DFT results

| crystal | symmetry | theory | result |
|---|---|---|---|
| Mg2NaRbAs2 | P4mm | r2SCAN+rVV10 shifted to the HSE06 gap | refractive index at long wavelengths 2.61; electronic permittivity 6.82; refractive index at 589 nm 3.02; birefringence at long wavelengths 0.008; birefringence at 589 nm 0.254; onset of direct absorption at 1 per μm 1.59 eV |
| UGaInBr6 | P-31c | r2SCAN+U shifted to the HSE06 gap | calculated onset above band gap 0.48 eV; onset of direct absorption at 10 per μm 4.44 eV; direct absorption at 589 nm 0.27 per μm; efficiency of an ideal solar cell 0.5 μm thick by direct absorption 12.7 % |
| Zn3Mg4Ca2 | C2/m | DFT (r2SCAN) | absorption of a small sphere in water (400 to 700 nm) 15 μm²/μm³; absorption of a small sphere in water (700 to 1350 nm) 2.9 μm²/μm³ |
| SnRhNi | P4/nmm | DFT (r2SCAN) | colour CIELAB (L*) 78; colour CIELAB (a*) -1; colour CIELAB (b*) 5; colour CIELAB (C*) 6 |
| EuLi2GeSeS3 | Cm | DFT (r2SCAN) | quadrupole coupling size (Eu) 47.4 MHz; highest NQR line (Eu) 13.5 MHz; field gradient Vzz (Ge) 1.18 ×10²¹ V/m²; field gradient's asymmetry (Ge) 0.62; quadrupole coupling size (Ge) 5.57 MHz; highest NQR line (Ge) 0.899 MHz |
| Be2CaN2 | I4/mcm | DFT (r2SCAN) | mean Bader charge (Ca) 1.49 e; mean Bader charge (Be) 1.69 e; mean Bader charge (N) -2.44 e |
| Nb2PtTe6 | C2/m | r2SCAN+rVV10 | states at the Fermi level 0.21 per eV per atom |
| C14H18ClNO3 | P-1 | r2SCAN+rVV10 shifted to the HSE06 gap | refractive index at long wavelengths 1.68; electronic permittivity 2.82; refractive index at 589 nm 1.72; birefringence at long wavelengths 0.275; birefringence at 589 nm 0.317; Abbe number 24 |
| TlCs3Te2O8 | P-3m1 | DFT (r2SCAN) | mean electron mass 0.74 electron masses |
| MgHg3Se4 | I-42m | r2SCAN+rVV10 | bulk modulus 52 GPa |
| cotunnite-type BaBr2 | - | r2SCAN+rVV10 | hole mass (along b) 1.6 m_e; hole mass (along a) 1.7 m_e; hole mass (along c) 3.9 m_e |
| VNa2OF4 | C2/c | r2SCAN+U | electron density of states mass 12 m_e; effective density of conduction states at 300 K 9.9e+20 per cm³; distance to the next conduction band of its spin 0.00 eV; distance to the conduction bottom of the other spin 0.78 eV; hole density of states mass 23 m_e; effective density of valence states at 300 K 2.7e+21 per cm³ |